* Zr4WCr (P4/mmm), in the Ta4WCr lattice: r²SCAN (remark: doubtful) total magnetic moment per atom 0.20 μB/atom
* TaTiW6 (Cmmm): r²SCAN electron-phonon coupling strength λ 0.233, electronic mean free path ℓ at 300 K 16.68 nm